formula & case & theory & remark & result \\
\hline
low-density non-crystalline InGaZnO4 (mass density 5.53 g/cm³) & O atom (bonded to 2 In and 1 Ga; 2.65 Å from the defect) at an O vacancy (charge +2; the missing O was bonded to 2 In and 1 Ga; nearest metals In at 2.4 Å, In at 2.5 Å, Ga at 2.9 Å, Ga at 3.0 Å and Zn at 3.1 Å) & r2SCAN & not checked against measurements; a learned potential made the glass; without the cell's charged background, about 0.2 eV higher per unit of positive charge; with the core hole its sign may differ & initial-state chemical shift of the O 1s binding energy from its mean in the defect-free film -0.03 eV; initial-state chemical shift of the O 1s XPS binding energy from the same atom's defect-free value 0.41 eV \\
cassiterite (SnO2) & N_O defect, N_defect = 1e20 cm^-3, charge state -1, free-carrier scattering omitted & PBEsol (partly with r2SCAN force constants) + T-matrix and Boltzmann transport & the same calculation in r2SCAN missed its lab check on dopants that give free carriers & mean phonon-defect scattering rate at 1.5 THz (mass perturbation only) 0.00023 ns⁻¹; mean phonon-defect scattering rate at 2 THz (mass perturbation only) 0.00069 ns⁻¹; mean phonon-defect scattering rate at 3 THz (mass perturbation only) 0.0049 ns⁻¹; mean phonon-defect scattering rate at 4 THz (mass perturbation only) 0.028 ns⁻¹; mean phonon-defect scattering rate at 6 THz (mass perturbation only) 0.68 ns⁻¹; mean phonon-defect scattering rate at 8 THz (mass perturbation only) 2.3 ns⁻¹ \\